Calculated properties

DFT (PBEsol) gives ScNbC$_{2}$ in P6$_{3}$/mmc a bulk modulus B of 236 GPa.